{"formula": "trigonal lanthanum aluminum germanide LaAl2Ge2(0001) surface", "sg": "P-3m1, no. 164", "case": "Al-terminated, with Ge beneath", "xc": "DFT-r2SCAN", "work function [eV]": 4.3}